DFT results

We ran G0W0 with spin-orbit coupling on Zn2SiSe4 [I-4] and found that its calculated band gap is 3.1 eV.